Computed values

| Formula | Space group | System | Theory | Remark | Result |
|---|---|---|---|---|---|
| Pb4GeSTe4 | I4mm | - | optB88-vdW | - | computed smallest direct gap 0.379 eV |
| VPtAl | P6₃/mmc | ferromagnetically ordered | PBEsol+SOC | doubtful | net moment 0.1 μB/atom |
| Sc₂In₂BN₅ | R3m | - | GW (G0W0 from r2SCAN) | - | computed band gap 1.7 eV |
| Sr2Sc2O5 | P4/mmm | -1% uniaxial strain along [100] | DFT-HSE06 | - | lattice constant c 7.873 Å; density 4.394 g/cm³; mean distance to the nearest neighbour 2.179 Å; shortest distance from Sc to its first shell of neighbours 1.959 Å; longest distance from Sc to its first shell of neighbours 2.075 Å; mean transverse strain 0.499 % |
| HgPb₂Sn₃Te₅Se | Cm | - | DFT-HSE06 | - | computed band gap 0.0 eV |
| K2CaPbI6 | Fm-3m | - | DFT-PBEsol | - | volume 47 Å³/atom |
| AlBiS | Cmc21 | -3% biaxial strain in the (001) plane | vdW-DF | - | computed band gap 0.0 eV |
| HfTaV₂O₆ | R3 | - | PBEsol+DMFT | not the ground state | largest lasting moment of a d shell in the paramagnet 2.761 μB; largest instantaneous moment of a d shell 2.887 μB |
| Cs₂ScAgH₆ | Fm3̄m | - | r2SCAN+rVV10 | - | mean electron mass 1.28 m_e |
| Ti₂AuAl | I4/mmm | - | DFT-PBEsol | - | lowest optical phonon at the zone centre (negative if imaginary) 138.8 cm⁻¹ |
| Be2ZnCd5S8 | C2 | - | DFT-PBEsol | - | mean electron mass 0.18 m_e |
| InAl2NAsP | Pm | - | DFT-r2SCAN | - | lattice constant a 6.597 Å; lattice constant b 3.805 Å; lattice constant c 9.255 Å; density 4.127 g/cm³; mean distance to the nearest neighbour 2.182 Å; β of the conventional cell 90.02 ° |